Computed values

1. BaCuLaTe$_3$ in Cmcm: HSEsol theoretical E$_g$ 1.28 eV
2. BBe$_2$F$_2$LiO$_3$ in C2: r2SCAN+rVV10 net spin moment 0.00 μB per atom
3. LuBiSe3 in Pnma: r2SCAN+rVV10 E$_f$ -1.18 eV per atom
4. SiTaV(001) in I4/mmm: r2SCAN vacuum work function 3.84 eV